Computed values

| compound | symmetry | theory | remark | ΔEf [eV atom⁻¹] |
|---|---|---|---|---|
| Nb6AlSn | Pm-3, cubic | rVV10 | doubtful: it includes the strain energy of another functional's geometry | -0.1 |
| Ni6Al2In7 | R3 | DFT (PBEsol) | doubtful: it includes the strain energy of another functional's geometry | -0.2 |
| SnPb3SeS3 | Pm-3m | PET-MAD-S 1.6 (machine-learned potential) | - | -0.6 |
| TiWAl4 | Amm2, orthorhombic | DFT (r2SCAN) | - | -0.2 |